At the rev-vdW-DF2//r2SCAN+rVV10 level, (dimethylamino)trimethylsilane adsorbed on clean Mo(110) surface (supercell area of 1.12 nm²) (remark: this method missed its lab check on desorption) shows a molecular adsorption energy (negative if bound) of -1.10 eV.
At the r2SCAN+rVV10 level, bis(ethylcyclopentadienyl)ruthenium adsorbed on a full inhibitor layer of CF3COOH (bound by CF3COOH + NH2* → C2O2F3* + NH3; 3.4 per nm²), less one molecule per cell, on NH$_2$/NH-terminated amorphous Si$_3$N$_4$ (4.3 NH$_2$/nm², 4.3 NH/nm²) (supercell area of 1.16 nm²) (remark: not checked against measurements; one patch of a glass that a learned potential made; the slab has a lower form) shows a molecular adsorption energy (negative if bound) of -0.91 eV.
At the optB88-vdW//r2SCAN+rVV10 level, tetrakis(dimethylamido)hafnium adsorbed on a full inhibitor layer of hexanethiol (bound by HexSH + OH* → C6H13S* + H2O; 4.2 per nm²) on amorphous HfO2 with 6.7 OH per nm² (1.19 nm² cell) (remark: not checked against measurements; one patch of a glass that a learned potential made) shows a molecular adsorption energy (negative if bound) of -1.02 eV.
According to optB88-vdW//r2SCAN+rVV10, (cyclopentadienyl)indium adsorbed on clean TiN(100) surface (supercell area of 1.16 nm²) (remark: not checked against measurements; its electronic state is in doubt) has a molecular adsorption energy (negative if bound) of -0.79 eV.
According to r2SCAN+rVV10, bis(ethylbenzene)molybdenum adsorbed on a full inhibitor layer of butylphosphonic acid (bound by BuPO3H2 + OH* → PC4H10O3* + H2O; 5.4 per nm²), less one molecule per cell, on amorphous Al$_2$O$_3$ with 7.2 OH/nm² (supercell area of 1.11 nm²) (remark: not checked against measurements; crowded by its periodic images; one patch of a glass that a learned potential made; the reference layer relaxed to a lower form; the slab has a lower form) has a molecular adsorption energy (negative if bound) of -0.89 eV.
At the optB88-vdW//r2SCAN+rVV10 level, RuO4 adsorbed on a full inhibitor layer of pivalic acid (bound by tBuCOOH → C5H9O2* + ½ H2; 3.4 per nm²) on clean Cu(111) surface (supercell area of 1.48 nm²) (remark: not checked against measurements; the inhibitors move aside, over an unknown barrier) shows a molecular adsorption energy (negative if bound) of -2.50 eV.
According to rev-vdW-DF2//r2SCAN+rVV10, tetrakis(dimethylamido)hafnium adsorbed on a full inhibitor layer of ethanol (bound by EtOH → C2H5O* + ½ H2; 6.7 per nm²) on clean W(110) surface (supercell area of 1.48 nm²) (remark: not checked against measurements) has a molecular adsorption energy (negative if bound) of -0.61 eV.
According to rev-vdW-DF2//r2SCAN+rVV10, bis(ethylcyclopentadienyl)ruthenium adsorbed on a full inhibitor layer of acetylacetone (enol) (bound by Hacac → C5H7O2* + ½ H2; 2.5 per nm²), less one molecule per cell, on clean Ru(0001) surface (supercell area of 1.57 nm²) (remark: not checked against measurements) has a molecular adsorption energy (negative if bound) of -0.92 eV.